Simulation summary

monoclinic Bi2AlSbTe6 (Pm) / HSE06 / calculated lowest direct band-gap energy E_dir 1.059 eV
Mg3HfAu4 (P4/mmm) / PBEsol / DOS within ~0.2 eV of EF 0.472 states/eV per atom / Hill shear modulus 25.05 GPa / VRH Young's modulus 69.34 GPa / c11 104.5 GPa / c12 99.68 GPa / c13 90.45 GPa
monoclinic Ba3SrPd2O6 (C2) / r2SCAN / E_form -2.3 eV/atom
monoclinic Pd5NiGe4 (Pm), +1.5% axial strain along [100] at fixed cross-section / PBEsol / DOS within ~0.2 eV of EF 0.218 states/eV per atom / strain-induced change in total energy 1.911 meV atom⁻¹ / uniaxial stress (+ tensile, − compressive) 2.700 GPa
SrCu2Ga2 (P4/nmm) / LDA / DOS within ~0.2 eV of EF 0.485 states/eV per atom
B1 lead selenide, at 2 GPa / r2SCAN / calculated lowest direct band-gap energy E_dir 0.552 eV [measured: PbSe (rocksalt, Fm-3m) at ambient pressure: smallest direct gap = 0.29 eV (300 K, direct)]
trigonal Cs2NiTeO6 (P-3m1), at 12 GPa / DD-RSH-CAM / calculated VBM–CBM gap 4.8 eV
monoclinic Y4CoNi3Ga8 (Cm) / HSE06 / DOS within ~0.4 eV of EF 0.404 states/eV per atom
FeSi-type ZrSb / LDA (VWN) / DOS within ~0.2 eV of EF 0.420 states/eV per atom
tetragonal TiAg2Al5 (I4/mmm), at the lattice parameters of TiCo2Al5 / r²SCAN+rVV10 / DOS within ~0.2 eV of EF 0.356 states/eV per atom
tetragonal yttrium platinum borocarbide (I4/mmm), under uniaxial strain of +1% in the [001] direction / mBEEF / DOS within ~0.2 eV of EF 0.334 states/eV per atom
orthorhombic Ba2SrCdTe4 (Imma), Imma-type order, 46% pairs of dissimilar atoms / PET-OMat-S (machine-learned potential) / atomic volume 39 Å³ per atom
Ti4Ir2Co4NiPtAl4 (I-42m), -2% uniaxial strain along [001] / r2SCAN / unit-cell parameter a 6.029 Å / c 11.70 Å / mass per unit volume 9.163 g cm⁻³ / avg. NN distance rNN 2.560 Å / shortest center-to-vertex distance in the Ni coordination polyhedron 2.544 Å / first-shell Ni bond distance (max.) 2.546 Å
high-pressure clinoenstatite (MgSiO3) (C2/c), +5.4% shear strain between [001] and [010] / r2SCAN / calculated VBM–CBM gap 5.5 eV [measured: unstrained MgSiO3 (enstatite, Pbca): band gap = 8.8 eV (300 K, normal-incidence specular reflectance)]
tetragonal Hf2MoGe2 (P4/mbm) / PBEsol+DMFT / maximum long-time d-shell magnetic moment in the paramagnetic phase 0.034 μ_B / largest instantaneous d-shell magnetic moment 1.722 μ_B / quasiparticle mass renormalisation 1.064
cubic Rh7Cd (Fm-3m) / PET-OMat-S (machine-learned potential) / atomic volume 15 Å³ per atom